DFT results

DFT-r2SCAN run on FeCoPt2 (space group P4/mmm), (111) surface finished: work function = 4.95 eV
DFT-r2SCAN run on Ti5VC3 (space group C2/m), (10-1) surface finished: work function = 3.48 eV
DFT-r2SCAN run on HfTaRe (space group Imma, no. 74), (103) slab finished: work function = 4.03 eV
r²SCAN+rVV10 run on CuGeAsTe (space group I212121), (012) surface finished: work function = 4.97 eV